| Formula | Space group | Case | Theory | Remark | Result |
|---|---|---|---|---|---|
| bare TiO₂ anatase (101) surface | - | F atom (bonded to Mo; F-Mo 1.84 Å; one of 2 alike) of intact adsorbed MoF6, coverage 0.86 per nm² | PBEsol ΔSCF on r2SCAN+rVV10 geometries | not checked against measurements; at best metastable, as a reacted form is lower | F 1s binding energy shift relative to F bonded to Mo in gas-phase MoF₆ -2.82 eV |
| adsorbate-free Mo (110) facet | - | F atom (bonded to C) of intact adsorbed CF3, coverage 0.89 per nm² | RPBE ΔSCF on r2SCAN+rVV10 geometries | not checked against measurements | F 1s binding energy shift relative to F bonded to H in gas-phase HF (work function of the adsorbate-free surface added) -2.91 eV |
| bare bixbyite In2O3(111) | - | F atom (bonded to 2 In of the surface) of reacted HF (split into F (on In) and H (on O)), coverage 0.56 per nm² | r2SCAN ΔSCF on r2SCAN+rVV10 geometries | not checked against measurements; other products may be lower | F 1s binding energy shift relative to F bonded to H in gas-phase HF -5.58 eV; initial-state term of ΔEB(F 1s) relative to F attached to H in HF gas -1.58 eV; screening contribution to the F 1s binding energy shift with respect to F bound to H in gaseous HF -4.00 eV |
| pristine In₀.₅Ga₀.₅As (110) facet | - | F atom (bonded to Ga and In of the surface) of reacted ClF3 (split into Cl (on As and In), F (on Ga), F (on In) and F (on Ga and In)), coverage 0.69 per nm² | r2SCAN ΔSCF on r2SCAN+rVV10 geometries | not checked against measurements; the alloy is an ordered stand-in; other products may be lower | F 1s chemical shift referenced to gas-phase ClF₃, mean of 3 F bonded to Cl -4.18 eV; initial-state contribution to the F 1s core-level shift relative to F bonded to Cl in gaseous ClF₃, a mean over 3 such atoms -1.96 eV; final-state component of the F 1s core-level shift (CLS) vs. F bonded to Cl in gas-phase ClF₃, mean of 3 such atoms -2.22 eV |
| pristine RuAl (110) facet | - | F atom (bonded to Al and 2 Ru of the surface) of reacted SF4 (split into FS (on Ru), F (on Al) and 2 × F (on Al and Ru)), coverage 1.00 per nm² | r2SCAN ΔSCF on r2SCAN+rVV10 geometries | not checked against measurements; other products may be lower | ΔEB(F 1s) + Φ(adsorbate-free surface), relative to the average over 4 F bonded to S in gaseous SF₄ -4.97 eV; initial-state part of the F 1s shift (relative to F bonded to S in gaseous SF4, a mean over 4 such atoms, after adding the adsorbate-free surface's work function) -1.54 eV; final-state (screening) part of the F 1s shift (relative to F bonded to S in gaseous SF4, a mean over 4 such atoms, after adding the adsorbate-free surface's work function) -3.43 eV |
| adsorbate-free (111) surface of CoSi₂ with Si/Co/Si as its top three atomic layers | - | F atom (in FS; bonded to S) of reacted SF4 (split into FS (on Co and Si) and 3 × F (on Si)), coverage 0.91 per nm² | RPBE ΔSCF on r2SCAN+rVV10 geometries | not checked against measurements; other products may be lower | ΔEB(F 1s) + Φ(adsorbate-free surface), relative to the average over 4 F bonded to S in gaseous SF₄ -4.33 eV |
| pristine TiN (100) facet | - | F atom (bonded to C; one of 4 alike) of intact adsorbed hexafluorobutadiene, coverage 0.86 per nm² | PBEsol ΔSCF on r2SCAN+rVV10 geometries | not checked against measurements; partly dissociated, with a bond stretched by over 18%; at best metastable, as a reacted form is lower | ΔEB(F 1s) + Φ(adsorbate-free surface), relative to the average over 4 F bonded to C in gaseous C₄F₆ -4.52 eV |
| clean β-Si₃N₄(0001) surface | - | F atom (bonded to Si; the lower in binding energy of 2 such) of intact adsorbed SiF4, coverage 0.67 per nm² | PBEsol ΔSCF on r2SCAN+rVV10 geometries | not checked against measurements; the surface is metastable, as it has a lower form; partly dissociated, with a bond stretched by over 18%; at best metastable, as a reacted form is lower | F 1s binding energy shift relative to F bonded to Si in gas-phase SiF₄ -1.61 eV |
| pristine NiAl (110) facet | - | F atom (bonded to Al and Ni of the surface; one of 2 alike) of reacted SF4 (split into S (on Al and Ni), 2 × F (on Al and Ni) and 2 × F (on Al)), coverage 1.08 per nm² | r2SCAN ΔSCF on r2SCAN+rVV10 geometries | not checked against measurements; other products may be lower | ΔEB(F 1s) + Φ(adsorbate-free surface), relative to the average over 4 F bonded to S in gaseous SF₄ -4.94 eV; initial-state part of the F 1s shift (relative to F bonded to S in gaseous SF4, a mean over 4 such atoms, after adding the adsorbate-free surface's work function) -1.84 eV; final-state (screening) part of the F 1s shift (relative to F bonded to S in gaseous SF4, a mean over 4 such atoms, after adding the adsorbate-free surface's work function) -3.10 eV |
| α-cristobalite SiO₂ (101) with silanol number αOH = 4.9 nm⁻² (single silanols) | - | F atom (bonded to Nb; accepting an H bond from O; one of 4 alike) of intact adsorbed NbF5, coverage 0.61 per nm² | PBEsol ΔSCF on r2SCAN+rVV10 geometries | not checked against measurements | F 1s chemical shift referenced to gas-phase NbF₅, mean of 5 F bonded to Nb -1.50 eV |
| bare, unpassivated (1̄11) surface of the monoclinic polymorph of HfO₂ | - | F atom (bonded to C; one of 5 alike) of intact adsorbed hexafluoroacetylacetone (enol), coverage 0.76 per nm² | HSE06 ΔSCF on r2SCAN+rVV10 geometries | not checked against measurements; at best metastable, as a reacted form is lower | F 1s chemical shift relative to F bonded to C in gas-phase Hhfac, mean over 5 alike atoms -1.10 eV |
| pristine GaN (101̄0) facet | - | F atom (bonded to Ga of the surface; F-surface Ga 1.78 Å) of reacted NF3 (split into N2 (with N from the slab, on Ga) and 3 × F (on Ga)), coverage 1.01 per nm² | HSE06 ΔSCF on r2SCAN+rVV10 geometries | not checked against measurements; other products may be lower | F 1s binding energy shift relative to F bonded to N in gas-phase NF₃ -6.77 eV |
| adsorbate-free Ta (110) facet | - | F atom (bonded to 3 Ta of the surface; one of 4 alike) of reacted hexafluorobutadiene (split into 4 × F (on Ta) and C4F2 (on Ta)), coverage 0.81 per nm² | r2SCAN ΔSCF on r2SCAN+rVV10 geometries | not checked against measurements; other products may be lower | core-level F 1s binding-energy shift (relative to F bonded to C in gaseous C4F6, a weighted mean over 6 such atoms, after adding the adsorbate-free surface's work function) -4.31 eV; initial-state part of the F 1s shift (relative to F bonded to C in gaseous C4F6, a weighted mean over 6 such atoms, after adding the adsorbate-free surface's work function) -0.56 eV; final-state (screening) part of the F 1s shift (relative to F bonded to C in gaseous C4F6, a weighted mean over 6 such atoms, after adding the adsorbate-free surface's work function) -3.75 eV |
| bare GaAs(110) | - | F atom (bonded to Ga of the surface) of the adsorbed product of the step WF6 → WF5* + F*, coverage 0.74 per nm² | r2SCAN ΔSCF on r2SCAN+rVV10 geometries | not checked against measurements; the product may have lower forms; less sure, as electrons probably drifted into a level that the hole pulls down | F 1s binding energy shift relative to F bonded to W in gas-phase WF₆ -5.26 eV; screening contribution to the F 1s binding energy shift with respect to F bound to W in gaseous WF₆ -1.87 eV |
| alpha-SnO | P4/nmm | F on O's site next to Na on Sn's site, charge 0, atom: F with 1 Na at 2.22 Å, 3 Sn at 2.33 to 2.39 Å and 4 O at 2.62 to 2.77 Å, part of the defect | r2SCAN ΔSCF | such values missed their lab check, which had only other elements | F 1s core-level binding energy shift relative to substitutional F on the O site in charge state +1 -0.36 eV; initial-state F 1s binding-energy shift with respect to the F_O defect with charge +1 -0.56 eV; F 1s XPS shift due to final-state effects (referenced to fluorine substituting for oxygen in the +1 charge state) 0.20 eV |
| cubic Sc2O3 | Ia-3 | F on O's site next to F on O's site, charge 0, atom: F with 4 Sc at 2.06 to 2.66 Å, 1 F at 2.35 Å and 2 O at 2.59 to 2.66 Å, part of the defect | r2SCAN ΔSCF | such values missed their lab check, which had only other elements | F 1s core-level binding energy shift relative to substitutional F on the O site in charge state +1 -0.76 eV; initial-state F 1s binding-energy shift with respect to the F_O defect with charge +1 -0.77 eV; F 1s XPS shift due to final-state effects (referenced to fluorine substituting for oxygen in the +1 charge state) 0.01 eV |
| bare β-Ga2O3(010) | - | F atom (in F5W; bonded to W; F-W 1.87 Å; one of 2 alike) of reacted WF6 (split into F5W (on Ga and O) and F (on Ga)), coverage 0.73 per nm² | PBEsol ΔSCF on r2SCAN+rVV10 geometries | not checked against measurements; the surface is metastable, as it has a lower form; other products may be lower | F 1s binding energy shift relative to F bonded to W in gas-phase WF₆ -2.29 eV |
| O(2×2)/Ru(0001) surface with hcp-site O at 1/4 ML coverage | - | F atom (in F5W; bonded to W, and to Ru of the surface; one of 2 alike) of the adsorbed product of the step WF6 → WF5* + F*, coverage 0.99 per nm² | RPBE ΔSCF on r2SCAN+rVV10 geometries | not checked against measurements; the product may have lower forms | F 1s binding energy shift relative to F bonded to W in gas-phase WF₆ (work function of the adsorbate-free surface added) -3.52 eV |
| 4H-CSi | - | complex of C-site F and Si-site Ga (F_C–Ga_Si), 4H polytype, charge +2, on the Si site with 4 C at 1.89 to 1.90 Å and the C site with 4 Si at 1.89 Å, atom: F with 2 Si at 1.88 to 2.06 Å and 1 Ga at 2.36 Å, part of the defect | PBEsol ΔSCF on r2SCAN geometries | such values missed their lab check, which had only other elements | F 1s core-level binding energy shift relative to substitutional F on the C site in charge state +1 0.50 eV |
| hydroxylated (0001) surface of wurtzite ZnO with 5.6 bridging OH groups per nm² | - | F atom (bonded to Si; one of 4 alike) of intact adsorbed SiF4, coverage 0.92 per nm² | HSE06 ΔSCF on r2SCAN+rVV10 geometries | not checked against measurements; the slab has an unscreened polarization field; a bond of the surface opens | F 1s binding energy shift relative to F bonded to Si in gas-phase SiF₄ -4.60 eV |
| H-terminated Si₀.₅Ge₀.₅(100)-(2×1) (one H per dimer atom) | - | F atom (in C5H3F6O2; bonded to C; one of 6 alike) of reacted hexafluoroacetylacetone (enol) (turned into C5H3F6O2 (with H from the slab, on Si)), coverage 0.82 per nm² | HSE06 ΔSCF on r2SCAN+rVV10 geometries | not checked against measurements; one random arrangement of the alloy; other products may be lower | F 1s chemical shift relative to F bonded to C in gas-phase Hhfac, mean over 6 alike atoms -1.74 eV |
| bare bixbyite Y2O3(111) | - | F atom (in F5Mo; bonded to Mo; F-Mo 1.84 Å; one of 3 alike) of reacted MoF6 (split into F5Mo (on O and Y) and F (on Y)), coverage 0.52 per nm² | HSE06 ΔSCF on r2SCAN+rVV10 geometries | not checked against measurements; other products may be lower; less sure, as electrons probably drifted into a level that the hole pulls down | F 1s binding energy shift relative to F bonded to Mo in gas-phase MoF₆ -2.82 eV |
| hexagonal La₂O₃ | - | complex of O-site F and La-site Sr (F_O–Sr_La), charge 0, on the O site with 6 La at 2.73 Å, atom: F with 5 La at 2.78 to 2.83 Å, 1 Sr at 2.80 Å and 6 O at 3.06 to 3.15 Å, part of the defect | HSE06 ΔSCF on r2SCAN geometries | such values missed their lab check, which had only other elements | F 1s core-level binding energy shift relative to substitutional F on the O site in charge state +1 -0.17 eV |
| hydroxyl-terminated α-Al₂O₃(0001) at a bridging OH coverage of 15.3 nm⁻² | - | F atom (in C5HF6O2, which has no bond to the surface; bonded to C; one of 6 alike) of reacted hexafluoroacetylacetone (enol) (split into C5HF6O2 (with no bond to the surface) and H (on O)), coverage 0.73 per nm² | PBEsol ΔSCF on r2SCAN+rVV10 geometries | not checked against measurements; other products may be lower | F 1s chemical shift relative to F bonded to C in gas-phase Hhfac, mean over 6 alike atoms -1.98 eV |